Calculated properties

CuGaS2 (P-42c, tetragonal)
functional: r²SCAN
ΔE_f: -0.7 eV per atom

SrHf(BO3)2 (R-3, rhombohedral)
functional: GGA-PBE
ΔE_f: -3.0 eV per atom

Ti4WSi3 (I4/mcm, tetragonal)
functional: r²SCAN
ΔE_f: -0.7 eV per atom

GdBi2O4Cl (P4/mmm, tetragonal)
functional: r2SCAN+rVV10
ΔE_f: -2.3 eV per atom

Co2Be7Si2 (Pm)
functional: GGA-PBE
ΔE_f: -0.2 eV per atom

TbBe2H2 (P-3m1)
functional: GGA-PBE
ΔE_f: -0.2 eV per atom

CsTi2Cl7 (P2/c, monoclinic)
functional: r2SCAN+U+rVV10
ΔE_f: -2.0 eV per atom

HfMn3Rh3Pd (R3m, rhombohedral)
functional: r²SCAN
ΔE_f: -0.6 eV per atom

NH4NiCl3 (P6_3, hexagonal)
functional: r²SCAN
ΔE_f: -0.8 eV per atom

LuInN2 (R-3m)
functional: HSEsol
ΔE_f: -0.9 eV per atom

HgAl2Se4 (I-42m, tetragonal)
functional: HSEsol
ΔE_f: -0.8 eV per atom

K3FeF6 (P2_1/c, monoclinic)
functional: r2SCAN+U
ΔE_f: -2.9 eV per atom

MgZn2AsP (P3m1, trigonal)
functional: r2SCANh
ΔE_f: -0.5 eV per atom

Na4MoFe2As4 (I-42m)
functional: r2SCAN+rVV10
ΔE_f: -0.4 eV per atom

CePr2I2Br5 (I4/mmm, tetragonal)
functional: r2SCAN+U
ΔE_f: -1.9 eV per atom

K4Tc2NCl9 (P4/mmm, tetragonal)
functional: r2SCAN+rVV10
ΔE_f: -1.6 eV per atom

LiMg2CuGe2 (P-4m2, tetragonal)
functional: r²SCAN
ΔE_f: -0.2 eV per atom

Sr2SbI (P63/mmc)
functional: r²SCAN
ΔE_f: -1.6 eV per atom

Na2CdGeO4 (I-4, tetragonal)
functional: r²SCAN
ΔE_f: -1.8 eV per atom

TcAl2 (Cmcm, orthorhombic)
functional: r²SCAN
ΔE_f: -0.5 eV per atom

TlBa2Br5 (I4/mcm, tetragonal)
functional: r2SCAN+rVV10
ΔE_f: -2.1 eV per atom

Rb2BeMnO4 (C2)
functional: GGA-PBE
ΔE_f: -1.8 eV per atom

BaLuCuS3 (Cmcm, orthorhombic)
functional: GGA-PBE
ΔE_f: -1.7 eV per atom

LuI3 (R-3, rhombohedral)
functional: GGA-PBE
ΔE_f: -1.4 eV per atom
observed: formation enthalpy = -556 kJ/mol (298 K)